GaZnAgS3 in #20, temperature: 600, bands: hse06, carriers: holes, doping: 19; strained cells' stresses (r2SCAN); longitudinal modulus, as AMSET was given it: 107 GPa
Sc3Te2S2 in #12; the Boltzmann equation for a metal (on r2SCAN's electron-phonon coupling, with PBEsol's spin-orbit correction); mean free path of electrons at 300 K in r2SCAN, with any correction for spin-orbit coupling: 8.0 nm; phonon-limited resistivity at 300 K in r2SCAN, with any correction for spin-orbit coupling: 42.60 μΩ cm; resistivity at 300 K of a square wire 8 nm wide in r2SCAN, with any correction for spin-orbit coupling: 50.7 μΩ cm; Drude lifetime of the electrons at 300 K in r2SCAN, with any correction for spin-orbit coupling: 15.0 fs; ratio of the highest to the lowest resistivity by direction: 2.08; phonon-limited resistivity at 300 K along the best direction: 30.41 μΩ cm
MoSc2O6 in #150; HSE06; calculated least direct gap: 3.79 eV
NaEr4Ge4 in Pnma; r²SCAN (remark: 4f moments left out); magnetic moment: 0.00 μB per atom
MgSr2BaSi2O8 in #164; HSE06; calculated least direct gap: 6.83 eV
In5Pt2Ba in #71; r²SCAN; magnetic moment: 0.00 μB per atom
Ti6VO12 in R-3, (0001) surface; r²SCAN; work function: 4.05 eV
KAg2AsO4 in I-42m; DD-r2SCANH with spin-orbit coupling; excess of the least direct gap over the band gap by DD-r2SCANH: 0.95 eV